Calculated properties

[r2SCAN+rVV10] single adatom of Ge on a one-layer-thick MoSe2 sheet (remark: functionals disagree on its spin): shortest distance to an Se atom at the transition state of the lowest-barrier hop = 2.59 Å, z_TS − z_top(clean) for the lowest-barrier hop = 2.05 Å, q_Bader(TS), lowest-barrier hop = 0.37 e, magnitude of the Hirshfeld atomic spin population N↑ − N↓ of the adatom at the easiest hop's saddle point = 0.94 μ_B
[r2SCAN+rVV10] single adatom of Sb on a one-layer-thick WSe2 sheet: shortest distance to an Se atom at the transition state of the lowest-barrier hop = 3.62 Å, z_TS − z_top(clean) for the lowest-barrier hop = 3.22 Å, q_Bader(TS), lowest-barrier hop = 0.04 e, magnitude of the Hirshfeld atomic spin population N↑ − N↓ of the adatom at the easiest hop's saddle point = 2.72 μ_B
[r2SCAN+rVV10] a single Ir adatom on monolayer 1T-HfSe2: shortest distance to an Se atom at the transition state of the lowest-barrier hop = 2.34 Å, z_TS − z_top(clean) for the lowest-barrier hop = 0.04 Å, q_Bader(TS), lowest-barrier hop = -0.43 e, magnitude of the Hirshfeld atomic spin population N↑ − N↓ of the adatom at the easiest hop's saddle point = 0.48 μ_B